Computed values

We ran DFT-r2SCAN on Ru5Rh3Pt2 in P3m1 and found that its lattice constant a is 5.437 Å and its lattice constant c is 21.82 Å.
When the neutral lanthanum self-interstitial in BiLa4AsSe2 in P2/m (32-site supercell, all Δμ = 0 relative to the elemental phases) is calculated with DFT-HSE06 (remark: doubtful: it includes the strain energy of another functional's geometry), the formation energy is 3.53 eV.
We ran r2SCAN+rVV10 on the neutral rubidium self-interstitial in Mn3Rb2Se4 in Ibam (36-site supercell, all Δμ = 0 relative to the elemental phases) (remark: not the ground state; doubtful: it includes the strain energy of another functional's geometry) and found that its formation energy is 1.05 eV.
When the (10-10) surface of Sc4Rh2NiGa in R-3m (3.9 Å film) is calculated with DFT-HSE06 (remark: doubtful: it includes the strain energy of another functional's geometry), the surface energy is 1.55 J/m².
We ran DFT-PBEsol on CaIrGa4 in Pmma and found that its volume is 18.0 Å³ per atom.
We ran SevenNet-l3i5 (machine-learned potential) on a neutral vacancy on the ruthenium sublattice in RuMg2H6 in Fm-3m (72-site supercell, all Δμ = 0 relative to the elemental phases) (remark: doubtful) and found that its formation energy is 3.86 eV.
When a neutral vacancy on the indium sublattice (site 3 of 4) in Ga2In2PAs3 in Pm (32-site supercell, all Δμ = 0 relative to the elemental phases) is calculated with DFT (LDA) (remark: doubtful: it includes the strain energy of another functional's geometry), the formation energy is 3.40 eV.
When a neutral Al vacancy in ScTiCu4GaAl in P4/mmm (32-atom cell) is calculated with DFT-r2SCAN, the density of states within about 0.4 eV of the Fermi level is 0.363 states/eV per atom.